Calculated properties

When aqueous In-O scission with H3PO4 as the etching species (InF2(H2O)-OIn(OH)2(H2O) cluster for In2O3) (pathway with the entering group first bound to the metal, at 1 M etchant with 3 more explicit waters) is calculated with LC-ωPBE-D3(BJ)/SMD//B3LYP-D4 (remark: this method missed its lab check; the change with temperature is unreliable; the metal has fewer neighbors than in many solids, so may react far more easily than its film; the metal may hold too few waters; ωB97M-V's barriers on metals are below measured ones; forms with a further bridge, which can be much lower, were left out), the log10(k_Eyring/s⁻¹) per bond at 80 °C with 1 mol/L etchant is 7.9 and the log10(k_Eyring/s⁻¹) per bond at 160 °C with 1 mol/L etchant is 8.7. We ran rev-vdW-DF2//r2SCAN+rVV10 on the ligand transfer O* + GeF4 → O-GeF3* + F*, which hands F to a top Hf atom (originally bonded to 6 O) on clean m-HfO2(-111) (1.31 nm² supercell) (remark: not checked against measurements) and found that its initial-state adsorption energy E_ads (negative values indicate binding) is -2.25 eV and its ΔE_rxn (separated reactants → product) is -2.26 eV. We ran r2SCAN ΔSCF on r2SCAN+rVV10 geometries on a C atom (in C5H16NSi, which has no bond to the surface; bonded to 3 H and Si; C-Si 1.86 Å) of reacted SiMe3(NMe2) (turned into C5H16NSi (with H from the slab, with no bond to the surface)) on α-quartz SiO2(10-10) with 7.6 vicinal silanols per nm² (coverage 0.76 per nm²) (remark: not checked against measurements; other products may be lower) and found that its binding-energy offset of the C 1s XPS peak from that of C bonded to 3 H and one Si in gas-phase N-(trimethylsilyl)dimethylamine is 1.33 eV, its initial-state contribution to ΔEB(C 1s), referenced to the C site with one Si and 3 H neighbors in (CH3)3SiN(CH3)2(g) is 1.88 eV and its electronic relaxation component of the C 1s core-electron binding energy (CEBE) shift from C coordinated by 3 H and one Si in gas-phase N,N-dimethyltrimethylsilylamine is -0.55 eV. We ran r²SCAN on a Ga atom (bonded to 5 O; 3.37 Å from the defect) at interstitial H (charge -1; as a hydroxyl; nearest metals Ga at 2.5 Å, Ga at 2.6 Å, Ga at 3.1 Å, Ga at 3.1 Å and Ga at 3.2 Å) in non-crystalline Ga2O3 (remark: not checked against measurements; a learned potential made the glass; metals trap two of the electrons; includes a lasting rearrangement of the glass; without the cell's charged background, about 0.2 eV higher per unit of positive charge; with the core hole its sign may differ) and found that its initial-state gallium 1s core-electron binding energy minus its mean value in the film without defects is 0.01 eV and its initial-state contribution to the Ga 1s binding energy shift, referenced to the same atom with no defect present is -0.03 eV. We ran ωB97M-V//r2SCAN+rVV10 on PH3 on clean sphalerite-structure ZnS(110) (molecular adsorbate, areal density 0.82 nm⁻²) (remark: the same calculation in r2SCAN+rVV10 missed its lab check) and found that its E_ads (negative for stable adsorption) is -0.76 eV. When Ga_Si near the Si3N4/GaN polar-face interfaces (5.6 Å into the amorphous Si3N4 from interface 1, the Ga face, (0001), of GaN against Si3N4, at a site bonded to 4 N, Fermi level at the VBM of GaN, against α-Ga and Si) is calculated with HSE (remark: one site in one model; includes a wider rearrangement of the stack; its depth differs with its charge; a hybrid's energy for a metal is a doubtful reference; not checked against measurements), the formation energy of the +1 charge state is 0.37 eV. We ran optB88-vdW//rev-vdW-DF2 on the reaction H2* → 2 H* on Al-terminated RuAl(100) precovered with 20.5 H per nm² (supercell area of 1.07 nm²) (remark: the same calculation in rev-vdW-DF2 missed its lab check on clean surfaces' barriers) and found that its activation energy from the adsorbed reactant is 1.28 eV, its Ea of the reverse step, with the products adsorbed apart as the reference is 1.19 eV, its transition-state energy referenced to the vapor-phase reactant is 0.92 eV and its TS energy shift, covered minus clean surface, gas-referenced is 0.06 eV. When Y on the Ge site paired with Al on the Ge site (Y_{Ge}–Al_{Ge}) in alpha-quartz GeO2 (charge -1, spin 1/2, about C1 symmetry, nucleus: Ge with 4 O at 1.71 to 1.75 Å, 3.58 Å from the atom with the most spin) is calculated with PBEsol on HSE06 geometries (remark: the isotropic part lacks core polarization), the ⁷³Ge Fermi contact hyperfine interaction is 3.64 MHz and the ⁷³Ge axial hyperfine parameter b (defined by A∥ = a + 2b) is 0.06 MHz. We ran RPBE at r2SCAN's lattice on N on the O site paired with C on the O site (N_{O}–C_{O}) in monoclinic ZrO2 (charge +1, at a 3-fold site of O, C1 symmetry, local vibrational mode: the only one, mainly a stretch of N-C) (remark: its lab check passed, but had no case like this) and found that its vibrational frequency in the harmonic approximation is 1478 cm-1. When the reaction PH2* → PH* + H* (decomposition of an adsorbed fragment; the group's H moves to a surface Ge atom that is two bonds from its site, and its P atom bonds to a surface Ge atom that is two bonds from its site) at the two atoms of one dimer (Ge-PH2 and Ge-H) on otherwise clean Ge(001)-2x1 strained in plane by −3.0% (2.41 nm² supercell) is calculated with RPBE//r2SCAN+rVV10 (remark: r2SCAN+rVV10 missed its lab check on barriers; may be too high, as neighbouring dimers tilt alike at a saddle), the Ea is 1.19 eV and the backward reaction barrier is 0.68 eV. We ran ωB97M-V/SMD//B3LYP-D4 on the splitting of the Ge–N bond of GeF3-NHGe(OH)3 (a molecular model of the oxidised surface of germanium nitride) on reaction with H3PO4 in water (associative pathway, 3 additional explicit waters, etchant concentration 1 mol/L) (remark: this method missed its lab check; in ωB97M-V/SMD it lies below a neighboring minimum, so is no barrier from that side) and found that its Gibbs free energy of TS3 (Ge-O bond formation) relative to the separated reactants at 25 °C is -14.2 kJ mol⁻¹. We ran PBEsol on HSE06 geometries on a substitutional Zn dopant paired with a substitutional Se dopant (Zn_{Si}–Se_{Si}) in diamond cubic Si [Fd-3m, cubic] (charge +1, spin 1/2, about Cs symmetry, nucleus: Si with 4 Si at 2.35 to 2.36 Å, 3.8 Å from the atom with the most spin, mean of 2 alike, the lower in isotropic coupling's size of 2 such) (remark: probably depends on the cell's size; the isotropic part lacks core polarization) and found that its isotropic hyperfine interaction with the ²⁹Si nucleus is -3.02 MHz and its anisotropic part b of the silicon-29 hyperfine interaction (where A∥ = a + 2b) is -1.89 MHz. We ran r2SCAN+rVV10//rev-vdW-DF2 on the reaction Mo(CH2CHCH2)Cp(CO)2* + H* → MoCp(CO)2* + CH3CHCH2* on Mo(111) (remark: the same calculation in rev-vdW-DF2 missed its lab check; the saddle is only one stage's, and another may be higher; the barrier may be far too high, as the path may not begin at the reactant's lowest pose; DFT didn't follow the whole path) and found that its reaction barrier referenced to the separately adsorbed reactants is 1.38 eV. We ran rev-vdW-DF2 on gaseous Ru(thd)3 (from the crystal with space group C2/c, 4 formula units per primitive cell, hypothetical packing copied from the Sc analogue, an ordered model of a disordered crystal) and found that its permanent dipole moment is 0.73 D and its average Ru-O bond distance is 1.995 Å. When an O atom (bonded to 1 In and 3 Zn at 1.97 to 2.29 Å) in amorphous In-Zn oxide (In:Zn = 5:1) (defect-free, quenched sample 6) is calculated with HSE06 on r2SCAN geometries (remark: such values missed their lab check; a learned potential made the glass), the ¹⁷O quadrupolar coupling constant C_Q is -1.08 MHz. When the overall reaction WCl5(g) + (5/2) CH3CH(CH3)OH(g) = W(s) + (5/2) CH3C(CH3)O(g) + 5 HCl(g) is calculated with CCSD(T) with measured sublimation enthalpies, the heat of reaction at 298 K (ΔH) is 1.42 eV. We ran r2SCAN ΔSCF on a Mg vacancy defect paired with Ti on the Mg site (Vac_{Mg}–Ti_{Mg}) in rock-salt MgO (charge 0, atom: O with 1 Ti at 1.89 Å and 4 Mg at 2.05 to 2.25 Å, 1.9 Å from the defect) (remark: such values missed their lab check) and found that its O 1s core-level shift relative to the perfect crystal is 0.32 eV, its O 1s initial-state CLS vs. defect-free bulk is 0.89 eV and its final-state term of the O 1s CLS (referenced to the defect-free bulk) is -0.57 eV. We ran r²SCAN on ML α-In2Se3 (at -2% biaxial strain, in a form with sixfold metals and the middle anion off-centre, on the polar form's lattice) (remark: not checked against measurements) and found that its energy measured from that of the polar configuration is 5.60 meV per 5-atom cell. We ran DD-r2SCAN on B on Si's site next to Ge on Si's site in beta-Si3N4 [P63/m] (in its lowest form at each charge) (remark: not checked against measurements) and found that its lowest eigenvalue of the elastic dipole tensor in charge state -1, with the Fermi level at the VBM (positive for lattice expansion) is -5.7 eV, its middle of the three eigenvalues of the elastic dipole P, charge state q = -1, Fermi level pinned at the VBM, P > 0 for expansion is -4.6 eV and its largest elastic dipole eigenvalue at charge -1, Fermi energy at the valence-band maximum (positive if the lattice expands) is -4.5 eV. We ran LAK on r2SCAN geometries on CdTe (F-43m) with I on 3.12% of the Te sites (4.5×10²⁰ cm⁻³) (periodic array of neutral dopants, at the undoped r2SCAN+rVV10 lattice, no spin-orbit coupling) (remark: not checked against measurements) and found that its theoretical host Eg without dopants is 1.410 eV. When an O atom (bonded to 1 In and 3 Zn at 1.93 to 2.10 Å) in indium zinc oxide (amorphous, 1 In per 5 Zn) (quenched sample no. 6, free of defects) is calculated with r²SCAN (remark: such values missed their lab check; a learned potential made the glass), the ¹⁷O quadrupolar coupling constant C_Q is 2.52 MHz and the EFG tensor asymmetry is 0.47. When W(CH3)3F3 + Al(CH3)3 → W(CH3)4F2 + Al(CH3)2F (gas-phase ligand exchange) is calculated with ωB97X-D3(BJ), the reaction entropy change ΔS at 298 K and a pressure of 1 bar is -4.3 J/(mol K) and the ZPE contribution to the enthalpy of reaction is 3.6 kJ mol⁻¹. We ran harmonic transition-state theory on optB88-vdW//rev-vdW-DF2 on the decomposition of surface-bound CH3CH2I to surface-bound C2H5 and I on Ru(0001) already carrying 4.9 I adatoms per nm² (supercell area of 1.02 nm²) (remark: the same calculation in rev-vdW-DF2 missed its lab check on clean surfaces' barriers; further bonds break past the saddle) and found that its log10 of the forward rate coefficient in s⁻¹ at 200 °C is 10.9, its log10 of the forward rate coefficient in s⁻¹ at 300 °C is 11.2, its log10 of the forward rate coefficient in s⁻¹ at 400 °C is 11.4 and its log10 of the reverse rate coefficient in s⁻¹ per surface site at 300 °C, for unit coverages of the reacting species is 6.4. We ran harmonic transition-state theory on optB88-vdW//rev-vdW-DF2 on the surface reaction CHCHCHCHCHCHO* + O* ⟶ CHCHCCHCHCHO* + OH* on the Rh(100) slab (remark: the same calculation in rev-vdW-DF2 missed its lab check on barriers) and found that its log10 k_fwd (s⁻¹ per site, unit coverages) at 200 °C is -2.9, its log10 k_fwd (s⁻¹ per site, unit coverages) at 300 °C is -0.1, its log10 k_fwd (s⁻¹ per site, unit coverages) at 400 °C is 1.8 and its log10 of the reverse rate coefficient in s⁻¹ per surface site at 300 °C, for unit coverages of the reacting species is -1.0. We ran r²SCAN on Co at an interstitial site (Co_{i}) in alpha-Al2O3 (charge -1, atom: Co with 3 O at 1.83 to 2.24 Å and 4 Al at 2.07 to 2.32 Å, part of the defect) and found that its ground-state partial charge on cobalt from Bader analysis is -0.69 e. We ran PBE0-D3(BJ) on r2SCAN+rVV10 geometries on the reaction P=O + H2 → P(H)-OH of one molecule with one P=O bond in borophosphosilicate glass with three B and two P to 14 Si (modelled as Si28B6P4O75) (at one 1.46 Å bond picked for a low transition state, with the attacked P bonded to O at 1.46, O at 1.56, O at 1.57 and O at 1.58 Å, and the double bond's O to 1 P) (remark: the glass is a bond-switching model; the highest of 2 saddles) and found that its theoretical HOMO–LUMO gap of the transition-state cell at Γ is 7.11 eV. We ran r2SCAN+rVV10 on the etch step *OH + *OH → *O + H2O(g) (H2O forming from OH and a neighbouring OH; once the site has reacted with 2 HCl) on bare (111)-oriented bixbyite Y2O3 surface (cell area 1.94 nm²) (remark: the saddle may be that of another motion; charges from the smooth valence density) and found that its net atomic charge of the reacting H in the TS from Bader analysis is 0.67 e. When Pca2₁ HfO2 with 6.25% Y on cation sites, compensated by vacancies on 1.56% of O sites ((001) film, -3% biaxial strain, Hf30Y2O63 SQS cell, homogeneous polarization switching via Pbcm with O crossing the cation planes) is calculated with LDA (remark: not checked against measurements), the switching barrier Eb is 124.0 meV per formula unit, the energy offset of the reversed-polarization state from the starting state, without dopant migration is 2.1 meV per formula unit and the spontaneous polarisation along c, taken as half the switched charge is 67.5 μC/cm². When an O atom (bonded to 2 In and 1 Ga; 2.06 Å from the defect) at interstitial H (charge -1; as a hydroxyl; nearest metals Ga at 2.5 Å, Ga at 2.6 Å, In at 2.9 Å, In at 3.1 Å and Ga at 3.3 Å) in indium gallium oxide (amorphous, 1 In per 2 Ga) is calculated with r²SCAN (remark: such values missed their lab check; a learned potential made the glass; it may ionize in a larger cell; metals trap two of the electrons, and in HSE06 such forms are almost never as stable as charge +1), the ¹⁷O quadrupolar coupling constant C_Q is 3.72 MHz and the EFG tensor asymmetry is 0.22. When a surface Zn atom (bonded to 4 O; 1.3 Å below the adsorbate-free surface's top heavy atom; Zn-O 1.98 to 2.10 Å) beside the adsorbed product of the step OH* + AcOH → OAc* + H2O on hydroxylated w-ZnO(0001) with a bridging OH coverage of 5.6 nm⁻² (adsorption density 0.92 nm⁻²) is calculated with r2SCAN ΔSCF on r2SCAN+rVV10 geometries (remark: the slab has an unscreened polarization field; the product may have lower forms), the screening component of the substrate-referenced zinc 2p3/2 binding-energy shift is 0.22 eV. We ran RPBE on rescaled r2SCAN geometries on carbon trapped by the boron vacancy in hexagonal ZrB2 [P6/mmm, hexagonal] (3 B around C, vacancy creation plus C insertion, diamond and elemental B reservoirs) (remark: not checked against measurements) and found that its E_sol (no ZPE) is 1.72 eV. We ran rev-vdW-DF2 on CCHCHCHCHC on the Si/Ti-terminated C54 TiSi2(131) surface (a < b < c setting) (remark: this method missed its lab check) and found that its formation energy referenced to gas-phase CH4 and H2 is 6.24 eV.